Simulation summary

Crystal & Case & Functional & Remark & ¹⁷O C_Q [MHz] & ηQ \\
\hline
amorphous InGaZnO4 & O atom (bonded to 1 In, 1 Ga and 1 Zn; 3.54 Å from the defect) at an O vacancy holding one H (charge +1; as H on metal; the missing O was bonded to 2 In and 1 Ga; nearest metals Ga at 1.8 Å, In at 2.2 Å, In at 3.0 Å, Ga at 3.7 Å and Ga at 3.7 Å) & DFT (r2SCAN) & such values missed their lab check; a learned potential made the glass & 5.74 & 0.73 \\